HZO (HfZrO4) in Pc, complex formed by a Sr-on-Hf substitution and a La-on-Hf substitution, atomically ordered alloy
functional: HSE06
remark: the host may rearrange around La_Hf–Sr_Hf(+2); the host may rearrange around La_Hf–Sr_Hf(+1)
(+1/+2) thermodynamic transition level above the valence band edge: 0.46 eV
(+1/+2) thermodynamic transition level below the conduction band edge: 5.12 eV

galena (PbS) in Fm-3m, interstitial Pb
functional: DD-RSH-CAM
remark: further charges may be stable
(+1/+2) thermodynamic transition level above the valence band edge: 0.57 eV
(+1/+2) thermodynamic transition level below the conduction band edge: 0.00 eV
(0/+1) thermodynamic transition level above the valence band edge: 0.57 eV
(0/+1) thermodynamic transition level below the conduction band edge: 0.00 eV

Mg3P8Si6 in P4_332, O-on-P substitution, 24e (0.11, 0.14, 0.38)
functional: HSE06
(−1/+1) thermodynamic transition level above the valence band edge: 1.88 eV
(−1/+1) thermodynamic transition level below the conduction band edge: 0.81 eV

CuMgInTe3 in Cm, Mg on In's site
functional: r2SCAN+rVV10 with HSE06 band edges
(−1/0) thermodynamic transition level above the valence band edge: 0.22 eV
(−1/0) thermodynamic transition level below the conduction band edge: 1.20 eV